a-SiO2 with a surface OH coverage of 4.1 per nm², reaction O-H* + HfCp2Cl2 → O-Hf(C5H5)Cl2* + CpH (HfCp2Cl2 = dichlorobis(cyclopentadienyl)hafnium) at a full inhibitor layer of bis(dimethylamino)dimethylsilane (bound by SiMe2(NMe2)2 + H* → SiC4H12N* + C2H7N; 2.1 per nm²), in-plane cell area 1.45 nm², pressure of the gas 10 Pa by transition-state theory on rev-vdW-DF2//r²SCAN+rVV10 (remark: not checked against measurements; one patch of a glass that a learned potential made; the slab has a lower form; with estimated vibrations) => log10 of the rate constant of the reaction from the adsorbed state in s⁻¹ (250 °C) -12.5
bare (110) face of tungsten, reaction [C6H13S]* + HfCl4 → Cl* + [C6H13S]HfCl3 at a full inhibitor layer of hexanethiol (bound by HexSH → C6H13S* + ½ H2; 6.1 per nm²), less one molecule per cell,, in-plane cell area 1.48 nm², pressure of the gas 10 Pa by transition-state theory on optB88-vdW//r²SCAN+rVV10 (remark: not checked against measurements; from a constrained structure, not a true saddle; the reference layer relaxed to a lower form; the top may be a constrained point on the way into the layer; with estimated vibrations) => log10 of the rate constant of the reaction from the adsorbed state in s⁻¹ (250 °C) -10.9
a-Ta2O5 with a surface OH coverage of 4.7 per nm², reaction O-H* + MoCl5 → O-MoCl4* + HCl at a full inhibitor layer of aniline (bound by aniline + OH* → C6H6N* + H2O; 3.9 per nm²), less one molecule per cell,, in-plane cell area 1.27 nm², pressure of the gas 10 Pa by transition-state theory on rev-vdW-DF2//r²SCAN+rVV10 (remark: not checked against measurements; one patch of a glass that a learned potential made; the adsorbed precursor is ionized, so this holds only at about one per cell; the slab has a lower form; with estimated vibrations) => log10 of the rate constant of the reaction from the adsorbed state in s⁻¹ (400 °C) 6.2
amorphous HfO2 with 6.7 OH per nm², reaction O-H* + HfCl4 → O-HfCl3* + HCl at a full inhibitor layer of hexanethiol (bound by HexSH + OH* → C6H13S* + H2O; 4.2 per nm²), 1.19 nm² cell, gas at 10 Pa by transition-state theory on ωB97M-V//r²SCAN+rVV10 (remark: not checked against measurements; from a constrained structure, not a true saddle; one patch of a glass that a learned potential made; the true top may be higher; with estimated vibrations) => log10 of the rate constant of the reaction from the adsorbed state in s⁻¹ (250 °C) 0.6
bare (0001) face of ruthenium, reaction Ru(chd)(CO)3 → Ru(chd)(CO)2* + CO* (Ru(chd)(CO)3 = tricarbonyl(1,3-cyclohexadiene)ruthenium) at a full inhibitor layer of butanethiol (bound by BuSH → C4H9S* + ½ H2; 5.7 per nm²), less one molecule per cell,, in-plane cell area 1.57 nm², pressure of the gas 10 Pa by transition-state theory on rev-vdW-DF2//r²SCAN+rVV10 (remark: not checked against measurements; from a constrained structure, not a true saddle; other bonds change too; the inhibitors move aside, over an unknown barrier; the top may be a constrained point on the way into the layer; with estimated vibrations) => log10 of the rate constant of the reaction from the adsorbed state in s⁻¹ (250 °C) -4.7
a-TiO2 with a surface OH coverage of 4.1 per nm², reaction Hf(OiPr)4 → Hf(OiPr)3* + OiPr* (Hf(OiPr)4 = tetraisopropoxohafnium), in-plane cell area 1.46 nm², pressure of the gas 10 Pa by transition-state theory on HSE06-D3(BJ)//r²SCAN+rVV10 (remark: r2SCAN+rVV10 missed its lab check on sticking probabilities; a lower path may exist; one patch of a glass that a learned potential made) => log10 of the rate constant of the reaction from the adsorbed state in s⁻¹ (250 °C) 8.2
amorphous Al2O3 with 7.2 OH per nm², carrying the product of MoCl5 → MoCl4* + Cl* (with one of the surface's O pulled off it and onto the Mo in the product's settled form, so that the unit has no bond to the surface), reaction MoOCl4* + H2 → MoHCl4(OH)*, in-plane cell area 1.11 nm², pressure of the gas 10 Pa by transition-state theory on rev-vdW-DF2//r²SCAN+rVV10 (remark: not checked against measurements; one patch of a glass that a learned potential made; the precursor's own reaction is doubtful; the slab has a lower form; with estimated vibrations) => log10 of the rate constant of the reaction from the adsorbed state in s⁻¹ (250 °C) -8.1
bare (111) face of copper, reaction [C6H13S]* + Ru(tmm)(CO)3 → [C6H13S]Ru(tmm)(CO)2* + CO (Ru(tmm)(CO)3 = tricarbonyl(trimethylenemethane)ruthenium) at a full inhibitor layer of hexanethiol (bound by HexSH → C6H13S* + ½ H2; 6.1 per nm²), in-plane cell area 1.48 nm², pressure of the gas 10 Pa by transition-state theory on rev-vdW-DF2//r²SCAN+rVV10 (remark: not checked against measurements; a structure isn't fully relaxed; from a constrained structure, not a true saddle; its electronic state is in doubt; with estimated vibrations) => log10 of the rate constant of the reaction from the adsorbed state in s⁻¹ (250 °C) -78.7
clean (100)-oriented TiN surface, reaction [C5H7O2]* + Ru(EtCp)(dmpd) → dmpd* + [C5H7O2]Ru(EtCp)* (Ru(EtCp)(dmpd) = (2,4-dimethylpentadienyl)(ethylcyclopentadienyl)ruthenium) at a full inhibitor layer of acetylacetone (enol) (bound by Hacac → C5H7O2* + ½ H2; 3.4 per nm²), in-plane cell area 1.78 nm², pressure of the gas 10 Pa by transition-state theory on optB88-vdW//r²SCAN+rVV10 (remark: not checked against measurements; from a constrained structure, not a true saddle; its electronic state is in doubt; with estimated vibrations) => log10 of the rate constant of the reaction from the adsorbed state in s⁻¹ (250 °C) -49.0
amorphous Si3N4 with 4.3 NH2 and 4.3 NH per nm², reaction HexSH → C6H13S* + H* (by S-H scission, opening one of the surface's Si-N bonds; HexSH = hexanethiol), 1.16 nm² cell, gas at 10 Pa by transition-state theory on HSE06-D3(BJ)//r²SCAN+rVV10 (remark: r2SCAN+rVV10 missed its lab check on sticking probabilities; its edge-sharing tetrahedra may be unusually reactive; one patch of a glass that a learned potential made; the slab has a lower form; with estimated vibrations) => log10 of the rate constant of the reaction from the adsorbed state in s⁻¹ (250 °C) 3.8
bare (0001) face of cobalt, reaction Hf(NMe2)4 → C8H23HfN4* + H* (by C-H scission; Hf(NMe2)4 = tetrakis(dimethylamido)hafnium) at a full inhibitor layer of aniline (bound by aniline → C6H6N* + ½ H2; 2.0 per nm²), less one molecule per cell,, in-plane cell area 1.47 nm², pressure of the gas 10 Pa by transition-state theory on optB88-vdW//r²SCAN+rVV10 (remark: not checked against measurements; with estimated vibrations) => log10 of the rate constant of the reaction from the adsorbed state in s⁻¹ (250 °C) 3.6
Ru(0001) surface covered by disordered RuO2 with 3.8 OH/nm² (Ru native-oxide model), reaction [C6H6N]* + Ru(tmm)(CO)3 → [C6H6N]Ru(tmm)(CO)2* + CO (Ru(tmm)(CO)3 = tricarbonyl(trimethylenemethane)ruthenium) at a full inhibitor layer of aniline (bound by aniline + OH* → C6H6N* + H2O; 3.8 per nm²), less one molecule per cell,, in-plane cell area 1.57 nm², pressure of the gas 10 Pa by transition-state theory on optB88-vdW//r²SCAN+rVV10 (remark: not checked against measurements; a spectator ligand has slipped on or left its metal; from a constrained structure, not a true saddle; its electronic state is in doubt; one patch of a glass that a learned potential made; the true top may be higher; with estimated vibrations) => log10 of the rate constant of the reaction from the adsorbed state in s⁻¹ (250 °C) -13.4